First-principles data

TASK run on a Si vacancy near the interface of SiO2 on 4H-SiC(11-20), 0.7 Å into the 4H-SiC from interface 2, at a site bonded to 3 C + 1 O (remark: one site in one model; the defect moves or rebonds away from this site; includes a wider rearrangement of the stack; not converged with the cell's size; the same calculation in HSE06 missed its lab check) finished: Et − Ev (+2/+1), 4H-SiC = 0.98 eV